{"formula": "bare amorphous Al2O3", "case": "reaction MoCl5 → MoCl4* + Cl* at a full inhibitor layer of (dimethylamino)trimethylsilane (bound by SiMe3(NMe2) → SiC4H12N* + CH3*; 0.9 per nm²), 1.11 nm² cell", "xc": "r²SCAN+rVV10", "remark": "an unconfirmed saddle; one patch of a glass that a learned potential made", "length of the reacting Mo–O bond in the transition-state structure [Å]": 2.84, "length of the reacting Cl–Al bond in the transition-state structure [Å]": 3.55, "length of the reacting Mo–Cl bond in the transition-state structure [Å]": 2.31, "length of the reacting O–Al bond in the transition-state structure [Å]": 1.71}
{"formula": "a-HfO2 (6.7 OH/nm²)", "case": "HCOOH adsorbed, 1.19 nm² slab cell, gas phase at 10 Pa", "xc": "transition-state theory on HSE06-D3(BJ)//r²SCAN+rVV10", "remark": "not checked against measurements; one patch of a glass that a learned potential made", "log10 of the equilibrium site occupancy (fraction of sites) by the intact molecule at 250 °C, neglecting reactions": -1.8}
{"formula": "0.25 ML O(fcc)/Ir(111)-(2×2)", "case": "surface O atom (bonded to Ir, and to Si of the adsorbate; 0.8 Å above the adsorbate-free surface's top heavy atom) beside reacted SiH2 (split into SiH (on Ir and O) and H (on Ir)), at a coverage of 0.98/nm²", "xc": "r²SCAN+rVV10", "remark": "other products may be lower", "oxygen–iridium bond length [Å]": 2.07, "O–Si(ads) bond length [Å]": 1.62}
{"formula": "a-In–Ga–Zn–O with cation ratio In:Ga:Zn = 1:2:1", "case": "O atom (neighbours Ga at 1.96 Å (which has 5 O), In at 2.07 Å (5 O), In at 2.12 Å (6 O); 3.97 Å from the defect) at an O vacancy (charge 0; the missing O was bonded to 2 Ga and 1 Zn; nearest metals Zn at 1.6 Å, Ga at 1.6 Å, Ga at 1.6 Å, Ga at 3.1 Å and Ga at 3.3 Å)", "xc": "r²SCAN", "remark": "such values missed their lab check; a learned potential made the glass", "C_Q(¹⁷O) [MHz]": 5.37, "quadrupolar asymmetry parameter ηQ": 0.73}
{"formula": "a-InGaZnO4 (low density, 5.53 g/cc)", "case": "In atom (bonded to 5 O at 2.05 to 2.30 Å), sample 6, generated by quenching, no defect introduced", "xc": "HSE06 on r²SCAN geometries", "remark": "such values missed their lab check, which had only other elements; a learned potential made the glass", "¹¹⁵In C_Q [MHz]": 204}
{"formula": "Ru at the [1-10]-tilt Σ3 (111) symmetric grain boundary in bcc Mo", "case": "on Mo sites, solute coverage 5.82 atoms/nm²", "xc": "r²SCAN", "nearest-neighbor Ru-Mo distance (shortest) [Å]": 2.40, "QTAIM (Bader) atomic charge of the Ru solute [e]": -1.02, "segregation-induced normal expansion of the grain boundary, relative to the undecorated boundary [Å]": -0.11}
{"formula": "gold", "sg": "Fm-3m, cubic", "case": "under (110)[001] shear, all other stress components relaxed", "xc": "r²SCAN", "relative change in shear-plane spacing at 1.4% shear strain [%]": 0.0, "relative change in shear-plane spacing at 3.5% shear strain [%]": -0.1, "relative change in shear-plane spacing at 7% shear strain [%]": -1.0}
{"formula": "formation of the MgF⁺/NH2⁻ ion pair in electron collisions with free MgF(NH2) molecules", "xc": "B2GP-PLYP-D3(BJ)//ωB97X-D3(BJ)", "remark": "not checked against measurements", "thermodynamic threshold (T = 0 K) [eV]": 10.73}
{"formula": "NH2-terminated α-cristobalite SiO2(101) (4.9 NH2/nm²)", "case": "reaction N-H* + SiMe3(NMe2) → N-SiMe3* + HNMe2 (SiMe3(NMe2) = (dimethylamino)trimethylsilane), 1.63 nm² slab cell, gas phase at 10 Pa", "xc": "transition-state theory on r²SCAN+rVV10", "remark": "not checked against measurements; the slab has a lower form; the surface is metastable, as it has a lower form", "Arrhenius activation energy for product desorption into the gas phase at 250 °C [eV]": 0.31, "log10 of the attempt frequency for desorption of the volatile product in s⁻¹ at 250 °C": 16.0, "log10 k in s⁻¹ for the product desorption step at 250 °C": 13.0}
{"formula": "a single Cu adatom on Cu(100) with Al in a quarter of its top layer", "xc": "transition-state theory on r²SCAN+rVV10", "remark": "not checked against measurements; the added element's arrangement is assumed; the prefactor is assumed, and may be tenfold off", "exchange rate per path with a surface atom at 25 °C [s⁻¹]": 0.00047, "exchange rate per path with a surface atom at 100 °C [s⁻¹]": 0.74, "exchange rate per path with a surface atom at 250 °C [s⁻¹]": 3200, "exchange rate per path with a surface atom at 400 °C [s⁻¹]": 340000}
{"formula": "clean GaAs(001)-c(4×4)β", "case": "reaction GaCH3(g) → GaCH3* (adsorption of a growth species), 1.28 nm² cell", "xc": "r²SCAN+rVV10", "remark": "not checked against measurements; includes a rearrangement of the surface", "adsorption energy E_ads (negative if bound) [eV]": -2.13}
{"formula": "SiH2I2/monolayer MoS2, freestanding", "case": "associative (non-dissociative) adsorption at 0.72 nm⁻²", "xc": "r²SCAN+rVV10", "net Bader charge of the adsorbate [e]": 0.04, "vacuum-level change caused by the adsorbate [eV]": -0.10}
{"formula": "Cl-covered cubic TaN(100) at a coverage of 10.4 Cl atoms/nm², starting from the clean surface", "case": "reaction HCl(g) → Cl(surface) + 1/2 H2(g), cell area 0.77 nm²", "xc": "RPBE//r²SCAN+rVV10", "remark": "not checked against measurements; a rebuilt layer, which a real surface needn't reach; r2SCAN+rVV10's magnetism here may be an artefact; the slab may be too thin; the starting surface has a lower form", "coverage-averaged reaction energy, 0 → this coverage [eV]": -0.99}
{"formula": "a shorted capacitor of polar (Pca21) Hf0.5Zr0.5O2 (111) between Ru(0001) electrodes", "case": "6 cation planes thick, ordered alloy, hcp Ru strained to fit the film, abrupt single-domain model, polarization counted from cubic fluorite, with 1/2 O removed for each outermost cation at its top interface, polarized away from the top interface", "xc": "RPBE on r²SCAN+rVV10 geometries", "remark": "the same calculation in HSE06 missed its lab check", "electron injection barrier at the electrode from which the polarization points away [eV]": 1.42, "electron SBH at the interface on the head side of the polarization vector [eV]": 1.78, "Φp (P pointing away from the interface) [eV]": 2.69, "p-type SBH (polarization into the interface) [eV]": 2.33}
{"formula": "pristine cobalt (0001) substrate", "case": "Hf atom (bonded to 4 Cl, and to 3 Co of the surface) of intact adsorbed HfCl4, at a coverage of 1.19/nm²", "xc": "RPBE ΔSCF on r²SCAN+rVV10 geometries", "remark": "its lab check passed, but had no case like this; its calibration, in a metal, may not carry over; about the mean of a spin-split line; less sure for a transition metal in a compound", "EB(Hf 4f7/2) (EF = 0, calibrated to one experimental line) [eV]": 15.49}
{"formula": "gas-phase reaction Rh(EtCp)(C2H4)2 + H2 → RhH(C2H4)2 + EtCpH", "xc": "r²SCAN-D4//PBE0-D3(BJ)", "remark": "not checked against measurements", "enthalpy change of the reaction at 298 K [kJ/mol]": 168.7}
{"formula": "the transition state of the gas-phase reaction H2O + Si(NH2)(OSiH3)3 → NH3 + Si(OH)(OSiH3)3", "case": "singlet path; second reactant: a molecular model of an amino group on oxide; surface modeled: silicon oxynitride", "xc": "ωB97X-D3(BJ)", "r(H–O) for the bond being broken [Å]": 1.78, "bond order (Mayer) of the H–O bond undergoing cleavage": 0.10, "r(Si–N) for the bond being broken [Å]": 1.87, "bond order (Mayer) of the Si–N bond undergoing cleavage": 0.83, "d(H–N) of the forming bond [Å]": 1.04, "Mayer's bond order for the nascent hydrogen-nitrogen bond": 0.88}
{"formula": "a-In–Ga–Zn–O with cation ratio In:Ga:Zn = 2:1:1", "case": "Ga atom (bonded to 4 O and 1 H; to 4 O without the defect; 1.71 Å from the defect) at an O vacancy holding one H (charge -1; as H on metal; the missing O was bonded to 2 Ga and 1 Zn; nearest metals Ga at 1.7 Å, Ga at 1.9 Å, Zn at 2.4 Å, Ga at 2.6 Å and Ga at 3.7 Å)", "xc": "HSE06 on r²SCAN geometries", "remark": "such values missed their lab check; a learned potential made the glass; the structure isn't a minimum in HSE06; metals trap two of the electrons, and in HSE06 such forms are almost never as stable as charge +1", "⁷¹Ga NMR quadrupolar coupling parameter C_Q [MHz]": -11.8}
{"formula": "zinc-blende indium arsenide", "case": "fluorine substitutional on arsenic, net charge +2, off-centre F in the optimised geometry", "xc": "HSE", "F–In distance for the 2 nearest In atoms among the neighbors of F and of its initial site [Å]": 2.25, "spring constant for stretching between fluorine and each of the 2 closest indium atoms adjacent to it or to its initial position [eV/Å²]": 2.5, "interatomic distance between F and the 3rd through 4th nearest of the indium atoms neighboring it or its unrelaxed position [Å]": 3.73, "radial force constant for the 3rd to 4th shortest F–In contacts (counting In atoms neighbouring F or its unrelaxed site) [eV/Å²]": -0.4}
{"formula": "substitutional P on the Al site of the Σ9(221)[1-10] symmetric tilt grain boundary in CsCl-type NiAl", "case": "number of solute atoms per unit GB area = 4.06 nm⁻²", "xc": "PBEsol + Landauer transport", "remark": "the same calculation in r2SCAN missed its lab check on pure metals' clean boundaries; a lower structure may exist; the solute changed the boundary's structure; may not be converged", "ΔγGB (specific resistance change from the clean GB) [fΩ m²]": 0.060, "resistance-area product [fΩ m²]": 1.12, "R̄ [%]": 54.4, "Landauer conductance divided by cross-sectional area [×10¹⁵ S/m²]": 0.4849}
{"formula": "magnesium ad-atom on a single freestanding sheet of 2H-phase WSe2", "xc": "r²SCAN+rVV10", "remark": "not checked against measurements", "binding energy of the free neutral atom to the sheet (positive if bound) [eV]": 0.27}
{"formula": "Al2SiO5 in non-crystalline form", "case": "reaction Si-O + H2O → Si-OH + H-O of one molecule with one Si-O bond, at one 1.57 Å bond of the attacked SiO4 unit, selected for low transition-state energy, the leaving O bridging 1 Si and 1 Al at an angle of 147°", "xc": "rev-vdW-DF2 on r²SCAN+rVV10 geometries", "remark": "barely checked against measurements; a learned potential made the glass; other bonds change too; probably about 0.2 eV too low, to judge by coupled cluster on molecules; the search is unsure in glasses with a metal; the attacked bond doesn't fully break", "TS energy (relative to the isolated molecule and bare glass) [eV]": -0.27}
{"formula": "dissociative electron ionisation of isolated Fe(CO)3(OH2) (products: Fe(CO)2(OH2), CO⁺, 2 e⁻)", "xc": "r²SCAN-D4//ωB97X-D3(BJ)", "remark": "not checked against measurements", "thermodynamic threshold (T = 0 K) [eV]": 15.61}
{"formula": "gaseous Sc(OMe)2", "case": "name: dimethoxoscandium", "xc": "ωB97M-V//ωB97X-D3(BJ)", "energy of the optimised cation relative to the vertically ionised molecule [eV]": -0.14, "energy change of the anion on relaxation from the neutral geometry [eV]": -0.03}
{"formula": "wurtzite Ga0.75Sc0.25N with B on 4.17% of the cation sites", "case": "stress-free, one quasi-random Ga34Sc12B2N48 cell, uniform polarization reversal through the layered hexagonal structure", "xc": "r²SCAN+rVV10", "remark": "not checked against measurements", "polarization switching barrier [meV per formula unit]": 252.6, "E_reversed − E_initial (dopants fixed in place) [meV per formula unit]": -0.3}
{"formula": "V_O with NH added, near the amorphous Al2O3/amorphous InGaZnO4 interface", "case": "at a depth of 0.6 Å in amorphous Al2O3 from interface 1", "xc": "HSE", "remark": "one site in one model; the passivant doesn't stay bonded at the defect", "total spin moment in charge state 0 [μ_B]": 0.00}
{"formula": "gas-phase dissociative ionization e⁻ + TeMe(NCO) → TeMe⁺ + NCO + 2 e⁻", "xc": "B2GP-PLYP-D3(BJ)//ωB97X-D3(BJ)", "remark": "not checked against measurements", "thermodynamic threshold (T = 0 K) [eV]": 10.95}
{"formula": "pristine (110) facet of W", "case": "ordered monolayer of the phosphonic acid C10H6F17O3P (R-PO(OH)2 → RPO3* + H2, R = 1H,1H,2H,2H-perfluorodecyl)", "xc": "r²SCAN+rVV10 on rev-vdW-DF2 geometries", "remark": "not checked against measurements; a small difference, which magnifies errors", "reaction energy per additional molecule as coverage goes from 2.36 to 2.83 nm⁻² (negative if favourable) [eV]": -4.4, "reaction energy per additional molecule as coverage goes from 2.83 to 3.54 nm⁻² (negative if favourable) [eV]": -4.7}
{"formula": "Sr/Zr co-substituted wurtzite AlN with cation-site fractions of 25% Sr and 25% Zr", "case": "zero stress, one Al24Sr12Zr12N48 special quasirandom structure (SQS)", "xc": "DFT-LDA", "κ⊥ (static, perpendicular to c, fixed strain)": 13.39, "ε33^S (static)": 16.82}
{"formula": "Sc-doped wurtzite GaN with Sc on 16.7% of cation sites", "case": "(0001) film, εxx = εyy = +3%, single SQS cell (Ga40Sc8N48)", "xc": "r²SCAN+rVV10", "remark": "not checked against measurements", "κ⊥ (static, perpendicular to c, fixed strain)": 11.01, "ε33^S (static)": 12.96}
{"formula": "amorphous In-Ga-Zn oxide (In:Ga:Zn = 5:1:6)", "case": "O atom (bonded to 1 In, 1 Ga and 2 Zn; 2.74 Å from the defect) at an O vacancy holding one H (charge +1; as H on metal; the missing O was bonded to 2 In and 2 Zn; nearest metals Zn at 1.9 Å, In at 2.0 Å, In at 2.2 Å, Zn at 2.4 Å and Zn at 3.0 Å)", "xc": "r²SCAN", "remark": "such values missed their lab check; a learned potential made the glass; the sign means little, as η is near 1", "C_Q(¹⁷O) [MHz]": -2.40, "quadrupolar asymmetry parameter ηQ": 0.97}
{"formula": "O_i in a-In-Ga-O (In:Ga = 2:1)", "case": "peroxide when q = 0, with d(O–In) = 2.15, 2.15 Å for one O, d(O–Ga) = 1.93 Å and d(O–In) = 2.30 Å for the other", "xc": "r²SCAN", "remark": "a learned potential made the glass; not checked against measurements, and a related check on crystals missed; the RPA puts such levels lower in energy; one site in one model", "trap depth Ec − Et (0/-2) [eV]": 0.38}